With r2SCAN+rVV10//rev-vdW-DF2, we obtain for the reaction Mo(N(CH3)2)* + H* → Mo* + HN(CH3)2* on Mo(110) (remark: this method puts whole depositions too far uphill) a reaction energy E_rxn, non-interacting separate adsorbates of 0.67 eV.
Calculations on the reaction [C5H7O2]* + Mo(cht)(CO)3 → [C5H7O2]Mo(cht)(CO)2* + CO (Mo(cht)(CO)3 = tricarbonyl(cycloheptatriene)molybdenum) at a full inhibitor layer of acetylacetone (enol) (bound by Hacac + OH* → C5H7O2* + H2O; 3.6 per nm²), less one molecule per cell, on a-Al₂O₃ (7.2 OH/nm²) (10 Pa gas pressure, 1.11 nm² cell) with transition-state theory on rev-vdW-DF2//r2SCAN+rVV10 (remark: not checked against measurements; a lower path may exist; from a constrained structure, not a true saddle; one patch of a glass that a learned potential made; the slab has a lower form; the top may be a constrained point on the way into the layer; with estimated vibrations) yield a log10 of the forward rate constant from the adsorbed state (s⁻¹) at 250 °C of -15.1.
Calculations on Al_Y in cubic yttria (charge 0, on the Y site with 6 O at 2.25 to 2.33 Å, atom: O with 3 Y at 2.15 to 2.18 Å, 2.8 Å from the defect) with HSE06 ΔSCF on r2SCAN geometries (remark: such values missed their lab check) yield an O 1s binding energy shift with respect to the pristine bulk of -0.54 eV.
With GGA-PBEsol, we obtain for perovskite NaTaO3 ((001) film at 0% biaxial strain, space group Pnma) (remark: not checked against measurements) a minimum Γ-point optical phonon wavenumber (20-atom cell, without LO/TO splitting) of 59 1/cm and a maximum optical phonon frequency at Γ (20-atom cell, LO–TO splitting neglected) of 938 1/cm.
Calculations on H migration by the interstitial mechanism in rock-salt TiC in Fm-3m (path: the lowest for long-range travel) with r²SCAN (remark: not checked against measurements) yield a lowest eigenvalue of the saddle-point elastic dipole tensor relative to the orientation-averaged ground state (positive for lattice expansion) of -2.5 eV, an intermediate principal value of the saddle-point elastic dipole tensor relative to the orientation-averaged ground state (positive = expansive) of -1.6 eV and a largest principal value of the saddle-point elastic dipole tensor relative to the orientationally averaged ground-state dipole tensor (positive for lattice expansion) of -1.6 eV.
With r2SCAN on r2SCAN+rVV10 geometries, we obtain for an unsupported (100) slab of rutile TiO₂ (space group P42/mnm) containing 6 cation layers (εxx = εyy = -2%, clean slab) (remark: not checked against measurements) a surface energy (mean of both faces, relative to the equally strained crystal) of 0.95 J m-2 and a magnitude of the vacuum-level step across the film of 0.01 eV.
With harmonic transition-state theory on RPBE//rev-vdW-DF2, we obtain for the reaction hfac* + CH3CH2OH* → Hhfac* + CH3CH2O* on Rh(111) (Hhfac: hexafluoroacetylacetone (enol), hfac: hexafluoroacetylacetonate) (remark: a lower minimum lies just before the saddle) a log10(kf/s⁻¹) at 200 °C, per site at unit coverages of 8.9, a log10(kf/s⁻¹) at 300 °C, per site at unit coverages of 9.3 and a log10(kf/s⁻¹) at 400 °C, per site at unit coverages of 9.6.
With ωB97M-V//ωB97X-D3(BJ), we obtain for the gas-phase dissociation MnBr(CO)⁻ → MnBr⁻ + CO (remark: not checked against measurements; spin-contaminated; the ion may have a lower form) an E_diss at 0 K of 0.14 eV.
With r²SCAN, we obtain for an In atom (neighbours O at 2.05, 2.12, 2.15, 2.25 and 2.27 Å; nearest metal Zn at 3.01 Å; 2.6 Å from the defect) at an O vacancy (charge +1; the missing O was bonded to 3 In and 1 Zn; nearest metals In at 2.3 Å, Zn at 2.5 Å, In at 2.5 Å, In at 2.6 Å and In at 3.0 Å) in a-InGaZnO (In:Ga:Zn = 1:3:6) (remark: not checked against measurements; a learned potential made the glass; it may ionize in a larger cell; this method's Ga and In couplings were 30 to 70% too small in two measured radicals; the isotropic part lacks core polarization; this form is never the stable one in HSE06) a ¹¹⁵In hyperfine tensor average (Axx + Ayy + Azz)/3 of 381 MHz, a smallest-magnitude principal value of the ¹¹⁵In hyperfine tensor of 373 MHz, an intermediate-magnitude principal value of the ¹¹⁵In hyperfine tensor of 375 MHz and a ¹¹⁵In hyperfine coupling tensor principal component (largest in magnitude) of 394 MHz.
Calculations on the elementary step SiHBr* + * → SiBr* + H* on W(110) with harmonic transition-state theory on RPBE//rev-vdW-DF2 yield a decadic logarithm of the forward rate coefficient in s⁻¹ at 200 °C of 13.0, a decadic logarithm of the forward rate coefficient in s⁻¹ at 300 °C of 13.0, a decadic logarithm of the forward rate coefficient in s⁻¹ at 400 °C of 13.0 and a lg(k_rev/s⁻¹) at 300 °C, site-normalised, unit coverages of 8.9.
Calculations on the reaction O-Hf(NEtMe)3* + MeNH2 → O-Hf(NHMe)(NEtMe)2* + HNEtMe (co-reactant's ligand exchange; following O-H* + Hf(NEtMe)4 → O-Hf(NEtMe)3* + HNEtMe; the grafted Hf is bonded to one O and one OH of the surface) on hydroxylated (101) surface of α-cristobalite SiO₂, 4.9 OH nm⁻², all single silanols (1.63 nm² surface cell) with transition-state theory on ωB97M-V//r2SCAN+rVV10 (remark: r2SCAN+rVV10 missed its lab check on barriers; a barrierless path may exist; a lower path may exist) yield a log10 of the rate constant in s⁻¹ from the adsorbed state at 100 °C of -0.8, a log10 of the rate constant in s⁻¹ from the adsorbed state at 200 °C of 2.1, a log10 of the rate constant in s⁻¹ from the adsorbed state at 300 °C of 4.1 and a log10 of the rate constant in s⁻¹ from the adsorbed state at 400 °C of 5.4.
Calculations on a C dangling bond (backed by three Si) near the interface of SiO2 on the polar faces of 4H-SiC (model 4) (0.8 Å into the 4H-SiC from interface 2, the C face, (000-1), of 4H-SiC against SiO2, total charge 0, reaction: C• + H2 → C-H + H) with r²SCAN (remark: one path at one site in one model; the reactants have a lower arrangement; the products have a lower arrangement; only H's modes are counted; the same calculation in HSE06 missed its lab check) yield a zero-point energy of the transition state minus that of the reactant state, with hydrogen of -0.129 eV, a ΔZPE of the forward barrier for D of -0.091 eV, a ΔZPE‡_rev (H) of -0.080 eV, a zero-point vibrational energy correction to the reverse activation barrier, deuterium isotope of -0.056 eV, a zero-point energy contribution to ΔE of reaction, with hydrogen of -0.049 eV and a ZPE correction to the reaction energy (D) of -0.035 eV.
With r2SCAN+rVV10, we obtain for tricarbonyl(2,3-dimethylbutadiene)ruthenium adsorbed on H/Si(100)-(2×1) at one H per dimer atom (1.18 nm² supercell) (remark: not checked against measurements) an E_ads of the molecule (negative = bound) of -0.55 eV.
With GGA-PBEsol, we obtain for the band of the N-H stretch of hydrogen-bonded NH2 bonded to two Si (the higher in wavenumber of 2 such; one mode per cell) at the reacting site after the step N-H* + MoCl5 → N-MoCl4* + HCl on β-Si3N4(0001) with 6.0 NH2 and 6.0 NH per nm² (1.5 nm² cell) (remark: such values missed their lab check in r2SCAN+rVV10; the product may have lower forms) a harm. freq. of 2989 1/cm.
Calculations on wurtzite GaN with La on 16.7% of the cation sites ((0001) film at +2% biaxial strain, one quasi-random Ga40La8N48 cell, lowest unconstrained path found for polarization reversal in 48 formula units) with r2SCAN+rVV10 (remark: not checked against measurements) yield an activation barrier for ferroelectric switching of 63.3 meV per formula unit.
Calculations on the reaction [SnCl₂(H₂O)₂] + Cl⁻ ⇌ [SnCl₃]⁻ + 2 H₂O in aqueous solution with DLPNO-CCSD(T)/CBS//B3LYP-D4 plus ωB97M-V/SMD solvation with no outer waters (remark: the same calculation in ωB97M-V/SMD missed its lab check; the method's mean absolute error on like measurements is 9.5 log units) yield a lg K for complex formation at 25 °C of 11.1.
With rev-vdW-DF2, we obtain for the bond scission of adsorbed SiH₃SiH₂SiH₂ that gives SiH₂SiH₂* and SiH₃* on the Si-terminated (101̄2) surface of TaSi₂ (remark: not checked against measurements; an adsorbate has partly split) a reaction energy E_rxn, non-interacting separate adsorbates of -0.79 eV.
With RPA@PBEsol//r2SCAN+rVV10, we obtain for WF6 adsorbed on amorphous HfO2 with 6.7 OH per nm² (coverage 0.84 per nm², intact) (remark: not checked against measurements; partly dissociated, with a bond stretched by over 18%; one small patch, and a learned potential made the glass; a bond of the surface opens) an adsorption energy E_ads (negative = exothermic) of -1.88 eV.
Calculations on the gas-phase ion-pair formation e⁻ + SbH2(NEtMe) → SbH2⁻ + NEtMe⁺ (rearranged) + e⁻ with r2SCAN-D4//ωB97X-D3(BJ) (remark: not checked against measurements) yield a 0 K thermochemical limit for the reaction of 5.86 eV.
Calculations on the (111) CTB centred on a cation layer in hafnium mononitride (HfN) in No. 225 with r²SCAN (remark: not checked against measurements) yield a planar fault energy of -98.4 mJ/m².
With optB88-vdW//r2SCAN+rVV10, we obtain for the reaction O-H* + MoF6 → O-MoF5* + HF on amorphous Si2N2O with 1.7 NH2, 3.4 OH and 3.4 NH per nm² (1.18 nm² cell) (remark: not checked against measurements; its edge-sharing tetrahedra may be unusually reactive; one patch of a glass that a learned potential made; the slab has a lower form) an energy change of reaction from isolated reactants to adsorbed products of -1.23 eV, a ΔEr for non-interacting reactants going to non-interacting products of -0.65 eV and a by-product desorption energy of 0.58 eV.
Calculations on the reaction ScCp3* + H* → ScCp2* + CpH* on Al/Sc-terminated Al3Sc(111) with rev-vdW-DF2 (remark: this method missed its lab check; only an estimate, as no saddle converged) yield an energy barrier measured from the isolated adsorbed reactants of 1.78 eV.
Calculations on the reaction Sn (adatom) + Si (top layer) → Sn (top layer) + Si (adatom) (an adatom's exchange into the top layer) on clean silicon (001) surface with a 2×1 reconstruction (2.36 nm² surface cell) with r2SCAN+rVV10 (remark: a bare dimer is flat rather than buckled in some state; a structure isn't fully relaxed; its electronic state is in doubt) yield an E_ZPE(TS) − E_ZPE(initial state) of -0.02 eV.
Calculations on an isolated neutral S–Te atom pair (energies in the center-of-mass system, classical scattering by the repulsive branch of the lowest state identified) with scalar-relativistic LDA (remark: not checked against measurements; the basis may hold a barely bound electron too tightly) yield a MTCS at 3000 eV of 0.642 Å².
With ωB97M-V//ωB97X-D3(BJ), we obtain for the gas-phase dissociative ionization e⁻ + NiCl2(py) → NiCl2⁺ + pyridine + 2 e⁻ (py: pyridine) (remark: not checked against measurements; a ground state's spin is unsure; spin-contaminated) a 0 K thermochemical limit for the reaction of 12.77 eV.
Calculations on a Ga atom (neighbours O at 1.84, 1.84, 1.90 and 1.92 Å; nearest metal Zn at 3.02 Å; 4.48 Å from the defect) at an O vacancy (charge +1; the missing O was bonded to 1 In and 3 Zn; nearest metals In at 1.9 Å, Zn at 2.3 Å, Zn at 2.3 Å, Zn at 2.5 Å and Ga at 3.8 Å) in amorphous InGaZnO₄ with a low mass density of 5.24 g cm⁻³ with r²SCAN (remark: not checked against measurements; a learned potential made the glass; this method's Ga and In couplings were 30 to 70% too small in two measured radicals; the isotropic part lacks core polarization; this form is never the stable one in HSE06) yield a ⁶⁹Ga isotropic HFC constant of 121 MHz, a ⁶⁹Ga hyperfine tensor principal component with the smallest absolute value of 117 MHz, a ⁶⁹Ga hyperfine tensor eigenvalue of second-largest magnitude of 117 MHz and a largest-magnitude ⁶⁹Ga A-tensor principal component of 128 MHz.
With a mean-field microkinetic model on optB88-vdW//rev-vdW-DF2 (worse than guessing on published processes), we obtain for RhSi thermal ALD (Rh(acac)3/purge/SiH₃Cl/purge) on Si-terminated MnP-type RhSi(011) in the b < a < c setting (doses: 10 Pa for 2 s then 100 Pa for 10 s, with 5 s purges, acac: acetylacetonate) (remark: this model missed its lab check; growth from the precursor alone may be false; the model has no sink for the precursor's carbon, so any that stays limits growth; some by-products' volatility is assumed; no growth of RhSi, with solid C favoured; that may be false, as this functional puts deposition too far uphill) a net GPC (Rh, 200 °C) of 0.00 atoms/nm² and a net GPC (Si, 200 °C) of 0.00 atoms/nm².
With r²SCAN, we obtain for a Ga atom (neighbours O at 1.84, 1.90, 1.90, 2.03 and 2.06 Å; nearest metal In at 3.00 Å) in a-InGaZnO (In:Ga:Zn = 5:1:3) (pristine structure from quench run 3) (remark: not checked against measurements; a learned potential made the glass) a Ga 1s BE shift (initial state only) vs. mean Ga BE of the defect-free film of 0.24 eV.
Calculations on the gas-phase ion-pair formation e⁻ + SnCl4(NCMe) → SnCl3(NCMe)⁺ + Cl⁻ + e⁻ (NCMe: acetonitrile) with ωB97M-V//ωB97X-D3(BJ) (remark: not checked against measurements) yield a 0 K thermochemical limit for the reaction of 6.57 eV.
Calculations on a-HfO₂/a-In₂O₃ interface with a nearby oxygen vacancy (2.0 Å into the amorphous HfO2 from interface 1, total charge 0, reaction: the O vacancy + H2 → 2 H on its cations) with RPBE (remark: one path at one site in one model; the H2 is bound to the site; a lower spin state wasn't relaxed; not checked against measurements) yield an activation energy of the reverse reaction of 0.97 eV.
Calculations on pyridine adsorbed on AlN(0001), with NH2 on three in four of the top Al atoms and NH3 on the rest (molecular adsorbate, areal density 1.00 nm⁻²) with r2SCAN+rVV10 (remark: not checked against measurements; the slab has an unscreened polarization field) yield an adsorption energy E_ads (negative = exothermic) of -0.53 eV.
Calculations on gaseous InF3(C2H4) (name: (ethylene)trifluoroindium) with CCSD(T)//ωB97X-D3(BJ) (remark: not checked against measurements) yield a VIE of 12.60 eV, a first adiabatic ionization energy (cation relaxes to a rearranged structure) of 10.42 eV, an electron affinity (vertical) of 0.14 eV, an adiabatic EA of 1.85 eV and a negative-ion vertical detachment energy of 3.19 eV.